1. amorphous In-Ga-Zn-O (In:Ga:Zn = 2:1:1), O atom (bonded to 2 In and 1 Ga; 3.81 Å from the defect) at an O vacancy (charge 0; the missing O was bonded to 2 In and 1 Ga; nearest metals In at 1.6 Å, In at 1.8 Å, In at 2.7 Å, Ga at 2.8 Å and Ga at 3.4 Å): r²SCAN (remark: not checked against measurements; a learned potential made the glass; with the core hole its sign may differ) initial-state O 1s core-level binding energy shift relative to the O average in the defect-free film -0.45 eV, initial-state chemical shift of the O 1s XPS binding energy from the same atom's defect-free value -0.13 eV
2. amorphous InGaZnO4 cooled from the melt at 3 K/ps, O atom (bonded to 1 In, 2 Ga and 1 Zn; 2.74 Å from the defect) at an O vacancy holding two H (charge 0; as two H on metals; the missing O was bonded to 1 In, 1 Ga and 2 Zn; nearest metals Ga at 1.9 Å, Zn at 2.2 Å, In at 2.4 Å, Zn at 2.5 Å and Ga at 3.5 Å): r²SCAN (remark: not checked against measurements; a learned potential made the glass; with the core hole its sign may differ) initial-state O 1s core-level binding energy shift relative to the O average in the defect-free film 0.43 eV, initial-state chemical shift of the O 1s XPS binding energy from the same atom's defect-free value 0.09 eV
3. amorphous In-Ga-Zn-O (In:Ga:Zn = 3:2:1), O atom (bonded to 3 In and 1 Ga; 2.49 Å from the defect) at an O vacancy holding one H (charge -1; as H on metal; the missing O was bonded to 2 In and 2 Ga; nearest metals Ga at 2.0 Å, In at 2.1 Å, In at 2.2 Å, Ga at 2.2 Å and In at 3.5 Å): r²SCAN (remark: not checked against measurements; a learned potential made the glass; metals trap two of the electrons, and in HSE06 such forms are almost never as stable as charge +1; without the cell's charged background, about 0.2 eV higher per unit of positive charge; with the core hole its sign may differ) initial-state O 1s core-level binding energy shift relative to the O average in the defect-free film 0.25 eV, initial-state chemical shift of the O 1s XPS binding energy from the same atom's defect-free value 0.16 eV
4. amorphous In-Ga-Zn-O (In:Ga:Zn = 4:2:3), O atom (bonded to 2 In, 1 Ga and 1 Zn; 3.07 Å from the defect) at an O vacancy holding two H (charge +2; as one H on metal and a hydroxyl; the missing O was bonded to 3 In; nearest metals In at 2.1 Å, In at 2.5 Å, Zn at 2.8 Å, In at 2.9 Å and Zn at 3.4 Å): r²SCAN (remark: not checked against measurements; a learned potential made the glass; without the cell's charged background, about 0.2 eV higher per unit of positive charge; with the core hole its sign may differ) initial-state O 1s core-level binding energy shift relative to the O average in the defect-free film 0.37 eV, initial-state chemical shift of the O 1s XPS binding energy from the same atom's defect-free value 0.08 eV
5. amorphous In-Ga-Zn oxide (In:Ga:Zn = 10:1:1), O atom (bonded to 3 In; 3.19 Å from the defect) at an O vacancy (charge 0; the missing O was bonded to 2 In and 1 Zn; nearest metals In at 1.7 Å, In at 1.9 Å, Zn at 2.1 Å, In at 3.4 Å and In at 3.5 Å): r²SCAN (remark: not checked against measurements; a learned potential made the glass; it may ionize in a larger cell; with the core hole its sign may differ) initial-state O 1s core-level binding energy shift relative to the O average in the defect-free film -0.79 eV, initial-state chemical shift of the O 1s XPS binding energy from the same atom's defect-free value -0.05 eV
6. amorphous In-Ga-Zn-O (In:Ga:Zn = 1:3:2), O atom (bonded to 2 Ga and 2 Zn; 3.20 Å from the defect) at an O vacancy holding one H (charge +1; as H on metal; the missing O was bonded to 3 Ga and 1 Zn; nearest metals Ga at 1.8 Å, Ga at 2.2 Å, Ga at 2.3 Å, Zn at 2.3 Å and Ga at 2.9 Å): r²SCAN (remark: not checked against measurements; a learned potential made the glass; without the cell's charged background, about 0.2 eV higher per unit of positive charge; with the core hole its sign may differ) initial-state O 1s core-level binding energy shift relative to the O average in the defect-free film 0.14 eV, initial-state chemical shift of the O 1s XPS binding energy from the same atom's defect-free value 0.13 eV
7. amorphous In-Ga-Zn-O (In:Ga:Zn = 1:3:6), O atom (of a hydroxyl; neighbours Zn at 2.04 Å (which has 5 O), Zn at 2.05 Å (4 O), Ga at 2.11 Å (5 O); H at 0.974 Å; 0.97 Å from the defect) at interstitial H (charge -1; as a hydroxyl; nearest metals Zn at 2.5 Å, Zn at 2.6 Å, Zn at 2.7 Å, Ga at 2.8 Å and Ga at 2.8 Å): r²SCAN (remark: not checked against measurements; a learned potential made the glass; metals trap two of the electrons, and in HSE06 such forms are almost never as stable as charge +1; without the cell's charged background, about 0.2 eV higher per unit of positive charge; with the core hole its sign may differ) initial-state O 1s core-level binding energy shift relative to the O average in the defect-free film 0.85 eV, initial-state chemical shift of the O 1s XPS binding energy from the same atom's defect-free value 1.05 eV
8. amorphous In-Ga-Zn-O (In:Ga:Zn = 1:1:2), O atom (bonded to 2 Ga and 1 Zn; 2.60 Å from the defect) at interstitial H (charge -1; as H on metal; nearest metals Zn at 1.7 Å, Zn at 1.8 Å, Ga at 2.2 Å, Zn at 2.9 Å and Zn at 3.1 Å): r²SCAN (remark: not checked against measurements; a learned potential made the glass; usually not the lowest form at this charge; includes a lasting rearrangement of the glass; without the cell's charged background, about 0.2 eV higher per unit of positive charge; with the core hole its sign may differ) initial-state O 1s core-level binding energy shift relative to the O average in the defect-free film -0.46 eV, initial-state chemical shift of the O 1s XPS binding energy from the same atom's defect-free value 0.03 eV
9. indium zinc oxide (amorphous, 1 In per 1 Zn), O atom (bonded to 2 In and 2 Zn; to 3 In and 1 Zn without the defect; 2.50 Å from the defect) at an O vacancy (charge 0; the missing O was bonded to 2 In and 1 Zn; nearest metals Zn at 1.7 Å, In at 1.7 Å, In at 2.1 Å, In at 3.2 Å and In at 3.4 Å): r²SCAN (remark: not checked against measurements; a learned potential made the glass; with the core hole its sign may differ) initial-state O 1s core-level binding energy shift relative to the O average in the defect-free film 0.15 eV, initial-state chemical shift of the O 1s XPS binding energy from the same atom's defect-free value 0.17 eV
10. amorphous In-Ga-Zn oxide (In:Ga:Zn = 5:1:6), O atom (bonded to 4 In; 3.45 Å from the defect) at interstitial H (charge +1; as a hydroxyl; nearest metals Zn at 2.6 Å, Ga at 2.7 Å, Zn at 2.8 Å, Zn at 2.8 Å and In at 2.9 Å): r²SCAN (remark: not checked against measurements; a learned potential made the glass; without the cell's charged background, about 0.2 eV higher per unit of positive charge; with the core hole its sign may differ) initial-state O 1s core-level binding energy shift relative to the O average in the defect-free film 0.77 eV, initial-state chemical shift of the O 1s XPS binding energy from the same atom's defect-free value 0.12 eV
11. amorphous In-Ga-Zn-O (In:Ga:Zn = 1:1:4), O atom (bonded to 1 Ga and 3 Zn; 3.64 Å from the defect) at an O vacancy (charge +2; the missing O was bonded to 1 Ga and 3 Zn; nearest metals Zn at 2.2 Å, Zn at 2.4 Å, Ga at 2.4 Å, Zn at 2.6 Å and Ga at 3.1 Å): r²SCAN (remark: not checked against measurements; a learned potential made the glass; without the cell's charged background, about 0.2 eV higher per unit of positive charge; with the core hole its sign may differ) initial-state O 1s core-level binding energy shift relative to the O average in the defect-free film 0.28 eV, initial-state chemical shift of the O 1s XPS binding energy from the same atom's defect-free value -0.37 eV
12. indium zinc oxide (amorphous, 5 In per 1 Zn), O atom (bonded to 2 In and 2 Zn; 3.85 Å from the defect) at interstitial H (charge -1; as H on metal; nearest metals In at 1.9 Å, In at 2.0 Å, In at 2.2 Å, In at 3.2 Å and Zn at 3.3 Å): r²SCAN (remark: not checked against measurements; a learned potential made the glass; usually not the lowest form at this charge; without the cell's charged background, about 0.2 eV higher per unit of positive charge; with the core hole its sign may differ) initial-state O 1s core-level binding energy shift relative to the O average in the defect-free film -0.17 eV, initial-state chemical shift of the O 1s XPS binding energy from the same atom's defect-free value -0.24 eV
13. amorphous In-Ga-Zn-O (In:Ga:Zn = 1:2:1), O atom (bonded to 1 In and 2 Ga; 2.78 Å from the defect) at interstitial H (charge -1; as H on metal; nearest metals Zn at 1.8 Å, In at 1.9 Å, Zn at 2.8 Å, Ga at 3.0 Å and Zn at 3.2 Å): r²SCAN (remark: not checked against measurements; a learned potential made the glass; usually not the lowest form at this charge; includes a lasting rearrangement of the glass; without the cell's charged background, about 0.2 eV higher per unit of positive charge; with the core hole its sign may differ) initial-state O 1s core-level binding energy shift relative to the O average in the defect-free film -0.20 eV, initial-state chemical shift of the O 1s XPS binding energy from the same atom's defect-free value -0.37 eV
14. amorphous In-Zn oxide (In:Zn = 1:3), O atom (bonded to 2 In and 2 Zn; 3.46 Å from the defect) at an O vacancy (charge +2; the missing O was bonded to 4 Zn; nearest metals Zn at 2.4 Å, Zn at 2.5 Å, Zn at 2.6 Å, Zn at 2.6 Å and Zn at 3.3 Å): r²SCAN (remark: not checked against measurements; a learned potential made the glass; includes a lasting rearrangement of the glass; without the cell's charged background, about 0.2 eV higher per unit of positive charge; with the core hole its sign may differ) initial-state O 1s core-level binding energy shift relative to the O average in the defect-free film 0.31 eV, initial-state chemical shift of the O 1s XPS binding energy from the same atom's defect-free value 0.32 eV
15. amorphous In-Ga-Zn-O (In:Ga:Zn = 5:1:3), O atom (bonded to 2 In, 1 Ga and 1 Zn; 3.60 Å from the defect) at interstitial H (charge -1; as a hydroxyl; nearest metals Ga at 2.4 Å, Ga at 2.6 Å, Zn at 2.6 Å, In at 2.7 Å and In at 2.8 Å): r²SCAN (remark: not checked against measurements; a learned potential made the glass; it may ionize in a larger cell; metals trap two of the electrons, and in HSE06 such forms are almost never as stable as charge +1; includes a lasting rearrangement of the glass; without the cell's charged background, about 0.2 eV higher per unit of positive charge; with the core hole its sign may differ) initial-state O 1s core-level binding energy shift relative to the O average in the defect-free film 0.62 eV, initial-state chemical shift of the O 1s XPS binding energy from the same atom's defect-free value -0.27 eV
16. indium gallium oxide (amorphous, 3 In per 1 Ga), O atom (bonded to 3 Ga; 3.10 Å from the defect) at an O vacancy (charge +2; the missing O was bonded to 1 In and 2 Ga; nearest metals Ga at 2.1 Å, In at 2.3 Å, Ga at 2.8 Å, In at 3.4 Å and Ga at 3.4 Å): r²SCAN (remark: not checked against measurements; a learned potential made the glass; includes a lasting rearrangement of the glass; without the cell's charged background, about 0.2 eV higher per unit of positive charge; with the core hole its sign may differ) initial-state O 1s core-level binding energy shift relative to the O average in the defect-free film 0.34 eV, initial-state chemical shift of the O 1s XPS binding energy from the same atom's defect-free value 0.31 eV
17. amorphous In-Ga-Zn-O (In:Ga:Zn = 4:1:1), O atom (bonded to 2 In and 2 Zn; 3.72 Å from the defect) at interstitial H (charge +1; as a hydroxyl; nearest metals In at 2.6 Å, Zn at 2.6 Å, In at 2.7 Å, In at 2.8 Å and Ga at 3.2 Å): r²SCAN (remark: not checked against measurements; a learned potential made the glass; without the cell's charged background, about 0.2 eV higher per unit of positive charge; with the core hole its sign may differ) initial-state O 1s core-level binding energy shift relative to the O average in the defect-free film -0.12 eV, initial-state chemical shift of the O 1s XPS binding energy from the same atom's defect-free value 0.32 eV